Computed values

β-ThSi₂(101̄1) slab
functional: DFT-r2SCAN
work function: 3.78 eV

Sc3SbTe2 (R-3m), (01-15) surface
functional: DFT-PBEsol
work function: 3.10 eV